Calculated properties

## F-decorated V_O near the interface of Hf0.5Zr0.5O2/SiO2/Si(001), 0.1 Å into the amorphous SiO2 from interface 2, the first interface of SiO2 with Hf0.5Zr0.5O2
HSE06 hybrid DFT results
remark: one site in one model; not checked against measurements
E_bind(F) referenced to F interstitial 1.5 Å deep in a-SiO2, E_F = E_V of Si, positive for binding: 0.94 eV
E_b,F (positive if bound) w.r.t. interstitial F 1.5 Å into amorphous SiO2 at mid-gap E_F of Si: 0.94 eV
E_bind(F) referenced to F interstitial 1.5 Å deep in a-SiO2, E_F = E_C of Si, positive for binding: 0.69 eV